Calculated properties

compound  space group  method  DOS(EF) [per eV per atom]
GaCuNiSr  R3m  r2SCAN  0.49
Au5Cu4V  P4/mmm  r2SCAN  0.37
RhFe2  Cmcm  r2SCAN  0.39
CoNb2S6  P-1  r²SCAN+rVV10  0.13
Pd5Ca  P6/mmm  r2SCAN  0.89
Pd9Hf2Sc  P4/mmm  r2SCAN  0.12
In2Ag4MgCa  R-3m  r2SCAN  0.34
Pd6La2Ge3  P-62m  r2SCAN  0.61
Sc2AuIn  Fm-3m  r2SCAN  0.56
Ti4C2PS  P-6m2  r2SCAN  0.40
SrP2  P2_1/m  r2SCAN  0.20
Au5Zn7  C2/m  r2SCAN  0.25